Computed values

When a 4-atom Pd nanocluster on a single-layer 1T-SnS2 nanosheet (lowest heaped or upright form) is calculated with r2SCAN+rVV10, the closest Pd···Pd contact within the cluster is 2.61 Å, the nearest-neighbor distance to a surface S atom is 2.31 Å, the net Bader charge of the cluster is 0.56 e, the net spin magnetisation of the cluster by Hirshfeld partitioning is 0.0 μ_B and the binding energy of the cluster to the surface, relative to the free cluster in the same frozen geometry (positive if bound) is 5.29 eV.